Crystal & System & Method & Remark & Result \\
\hline
wurtzite AlN with 16.7% Zn and 16.7% Hf on the cation sublattice & (0001) film at +3% biaxial strain, one quasi-random Al32Zn8Hf8N48 cell, uniform polarization reversal through the layered hexagonal structure & HSE06 on r2SCAN+rVV10 geometries & not checked against measurements & switching barrier E_b 155.2 meV per formula unit \\
Pca2₁ HfO2 with Ba on 6.25% and W on 6.25% of the cation sites & stress-free, one quasi-random Hf28Ba2W2O64 cell, lowest unconstrained path found for polarization reversal in 32 formula units & r2SCAN & not checked against measurements; the path passes a structure below both polar states; the saddle is unconfirmed & switching barrier E_b 2.8 meV per formula unit \\
magnesium-doped wurtzite ZnS (50% of cation sites) & stress-free, one quasi-random Zn24Mg24S48 cell, uniform polarization reversal through the layered hexagonal structure & HSE06 on r2SCAN+rVV10 geometries & not checked against measurements & switching barrier E_b 205.1 meV per formula unit \\
polar orthorhombic (Pca21) ZrO2 with Ga on 6.25% of the cation sites and compensating vacancies on 1.56% of the O sites & (001) film at 0% biaxial strain, one quasi-random Zr30Ga2O63 cell, uniform polarization reversal with the polar and spacer layers swapping roles & LDA & not checked against measurements & switching barrier E_b 26.7 meV per formula unit; energy of the polarization-reversed state with respect to the starting state, for a fixed dopant arrangement 24.0 meV per formula unit; ferroelectric polarization P_s along c, half of the total reversal 2P_s 44.1 μC/cm² \\
wurtzite AlN with 8.33% Mg and 8.33% Si on the cation sublattice & (0001) film at +3% biaxial strain, one quasi-random Al40Mg4Si4N48 cell, uniform polarization reversal through the layered hexagonal structure & PBEsol & not checked against measurements & switching barrier E_b 178.3 meV per formula unit; energy of the polarization-reversed state with respect to the starting state, for a fixed dopant arrangement 2.2 meV per formula unit; ferroelectric polarization P_s along c, half of the total reversal 2P_s 119.3 μC/cm² \\
polar orthorhombic (Pca21) Hf0.75Zr0.25O2 with Ti on 3.12% of the cation sites & stress-free, one quasi-random Hf23Zr8TiO64 cell, uniform polarization reversal through the tetragonal structure & LDA & not checked against measurements & switching barrier E_b 63.0 meV per formula unit; energy of the polarization-reversed state with respect to the starting state, for a fixed dopant arrangement -0.6 meV per formula unit; ferroelectric polarization P_s along c, half of the total reversal 2P_s 57.1 μC/cm² \\
wurtzite GaN with 4.17% Zn and 4.17% Ge on the cation sublattice & stress-free, one quasi-random Ga44Zn2Ge2N48 cell, uniform polarization reversal through the layered hexagonal structure & r2SCAN+rVV10 & not checked against measurements & switching barrier E_b 480.5 meV per formula unit; energy of the polarization-reversed state with respect to the starting state, for a fixed dopant arrangement 0.5 meV per formula unit; ferroelectric polarization P_s along c, half of the total reversal 2P_s 134.3 μC/cm² \\
HfO2:Y (Pca2₁, 6.25% cation-site substitution, 1.56% of O sites vacant for charge balance) & (001) film at -1% biaxial strain, one quasi-random Hf30Y2O63 cell, lowest unconstrained path found for polarization reversal in 32 formula units & HSE06 on r2SCAN+rVV10 geometries & not checked against measurements; the path passes a structure below both polar states & switching barrier E_b 33.7 meV per formula unit \\
polar orthorhombic (Pca21) Hf0.5Zr0.5O2 with Ba on 3.12% of the cation sites and compensating vacancies on 1.56% of the O sites & (111) film at -2% biaxial strain, one quasi-random Zr16Hf15BaO63 cell, uniform polarization reversal with the polar and spacer layers swapping roles & HSE06 on r2SCAN+rVV10 geometries & not checked against measurements & switching barrier E_b 41.5 meV per formula unit \\
Hf0.5Zr0.5O2:Gd (Pca2₁, 6.25% cation-site substitution, 1.56% of O sites vacant for charge balance) & (001) film at +2% biaxial strain, one quasi-random Hf15Zr15Gd2O63 cell, uniform polarization reversal through the tetragonal structure & HSE06 on r2SCAN+rVV10 geometries & not checked against measurements; the tetragonal structure is no minimum here, so the path may pass by others & switching barrier E_b 40.6 meV per formula unit \\
Pca2₁ ZrO2 with Ba on 3.12% and Ta on 6.25% of the cation sites & stress-free, one quasi-random Zr29Ta2BaO64 cell, uniform polarization reversal with oxygen crossing the cation planes, through Pbcm & LDA & not checked against measurements & switching barrier E_b 117.3 meV per formula unit; energy of the polarization-reversed state with respect to the starting state, for a fixed dopant arrangement 0.7 meV per formula unit; ferroelectric polarization P_s along c, half of the total reversal 2P_s 65.5 μC/cm² \\
Ge-alloyed polar Pca2₁ Hf0.75Zr0.25O2 with Ge on 6.25% of cation sites & stress-free, one quasi-random Hf23Zr7Ge2O64 cell, uniform polarization reversal with the polar and spacer layers swapping roles & r2SCAN+rVV10 & not checked against measurements; another path to the same state is lower & switching barrier E_b 45.7 meV per formula unit \\